Computed values

Formula, Space group, Case, Theory, Remark, Result
reaction Si3H8* → SiH3SiH2* + SiH3* on Si-terminated PtSi(011) (axes b < a < c) precovered with 6.3 Cl per nm², -, slab cell with a surface area of 1.58 nm², rev-vdW-DF2, this method missed its lab check on clean surfaces' barriers, "activation barrier relative to the adsorbed reactant 1.83 eV; transition-state level on the energy profile, with the gas-phase reactant as zero 1.47 eV"
A-type La2O3, -, "Cr_La, total magnetization (μB): 3 for q = 0, 4 for q = -1", HSE06, -, "generalized coordinate change ΔQ, charge states 0/-1 9.53 amu^½ Å; max. atomic displacement, 0/-1 0.92 angstrom"
alpha-Al2O3, "R-3c, #167", "La_Al, total magnetization (μB): 1 for q = +1, 0 for q = 0", HISS, such values missed their lab check, "photon energy of vertical emission on electron capture at charge +1, if radiative 6.30 eV; vertical photoionisation energy for hole release from charge state +1 3.15 eV"
ZnO, "P6_3mc, #186", "Zn-site Hg at an a-type TED, Burgers vector 1/3⟨11-20⟩, line along [0001], glide plane (1-100), core structure: 8 ring, one defect per 10.4 Å of line", HSE06 on r2SCAN geometries, the same calculation in r2SCAN missed its lab check in Si, "segregation energy to the dislocation for charge state 0, sign chosen so that positive means attraction 0.93 eV"
"aqueous conversion of [Y(C10H12N2O8)(H2O)2]⁻ (dodecahedral, singlet, ligand bound by 2 amine N and 4 carboxyl O) to [Y(C10H12N2O8)(H2O)]⁻ (pentagonal bipyramidal, singlet, ligand bound by 2 amine N and 4 carboxyl O)", -, "balanced by liquid water; ligand, in any protonation state: ethylenediaminetetraacetate", r2SCAN-D4/SMD//B3LYP-D4 with no outer waters, not checked against measurements, standard Gibbs energy change at 25 °C 11.6 kJ mol⁻¹
clean (111) surface of rhodium, -, "C atom (in CH3S; bonded to 3 H and S) of reacted MeSH (split into CH3S (on Rh) and H (on Rh)), adsorbed at a surface density of 1.01 × 10¹⁴ per cm²", r2SCAN ΔSCF on r2SCAN+rVV10 geometries, "its lab check passed, but had no case like this; other products may be lower", "E_B(C 1s) (E_F = 0, calibrated to one experimental line) 284.94 eV"
amorphous 1:3:2 indium-gallium-zinc oxide, -, "O atom (of a hydroxyl; neighbours Ga at 1.83 Å (which has 4 O), Zn at 1.92 Å (4 O); H at 0.981 Å; 0.98 Å from the defect) at interstitial H (charge +1; as a hydroxyl; nearest metals Ga at 2.4 Å, Zn at 2.6 Å, Ga at 2.7 Å, Ga at 2.9 Å and Zn at 3.0 Å)", r2SCAN with half a core hole, such values missed their lab check; a learned potential made the glass, "O K-edge onset energy relative to that of the same atom in the defect-free cell 2.24 eV; ΔE_centroid (O K-edge XAS, relative to the same atom without the defect) 1.53 eV"
5-atom Nb cluster on bare distorted cubic TaN(100), -, lowest in energy among the heaped or upright isomers, PBEsol, "a soft, vacancy-free slab, unlike the real crystal", "d_min(Nb-Nb) in the cluster 2.51 angstrom; nearest-neighbour distance to surface N 2.06 angstrom; Bader charge transfer from the cluster to the support (positive when the cluster loses electrons) 1.28 e; μ_spin(cluster), Hirshfeld 0.0 μ_B; adhesion energy relative to the free cluster frozen in its supported geometry (positive = bound) 15.27 eV"